Computed values

- C8H18N2S in P-1: r2SCAN+rVV10 mean Bader charge on carbon atoms 0.08 e, mean Bader charge on hydrogen atoms 0.01 e, mean Bader charge on nitrogen atoms -1.40 e, mean Bader charge on sulfur atoms 1.90 e
- KScCrCl6 in C2/c: HSE calculated minimum vertical gap between the valence and conduction bands 3.26 eV
- Ba2Ca2Bi2Se in I4/mmm: r2SCAN+rVV10 mean Bader charge on barium atoms 1.32 e, mean Bader charge on calcium atoms 1.40 e, mean Bader charge on bismuth atoms -1.95 e, mean Bader charge on selenium atoms -1.53 e
- InSnF3 in P21/m: r2SCAN+rVV10 shifted to the HSE06 gap calculated absorption edge offset above Eg 0.34 eV, direct absorption onset at α = 10 μm⁻¹ 2.64 eV, α_dir(589 nm) 0.00 per μm, ideal solar cell efficiency for a 0.5 μm thick absorber with direct absorption only 9.9 %
- Ag2AlSbTe4 in I-4: r2SCAN + SOC bandgap (r2SCAN, SOC included) 0.69 eV
- La3WO6(BO3) in P63: r2SCAN shifted to the HSE06 gap zero-frequency electronic refractive index 2.02, ε∞ 4.09, refractive index at 589 nm 2.06, birefringence in the long-wavelength limit 0.039, 589 nm birefringence 0.045, Abbe number (νd) 34
- Sr4PdGa3 in Pmm2: r²SCAN cell volume per atom 30.3 Å³ per atom
- K2CdZnAs2 in Ibam: r2SCAN+rVV10 E_hull 23 meV per atom, cohesive energy 2.38 eV/atom, density 4.44 g cm⁻³